Calculated properties

step from cyclo[C(CHCH2)CHCHCHCHCH]* and O* (initial state) to cyclo[C(CHCH)CHCHCHCHCH]* and OH* (final state) on the Mo(111) facet
functional: optB88-vdW//rev-vdW-DF2
remark: not checked against measurements
reaction energy for separately adsorbed reactants and products: 0.66 eV

clean Ru(0001), reaction BuNH2 → C4H10N* + H* (by C-H scission; BuNH2 = butylamine), supercell area of 1.01 nm²
functional: optB88-vdW//r2SCAN+rVV10
remark: not checked against measurements
ΔE_rxn (separated reactants → adsorbed products): -1.63 eV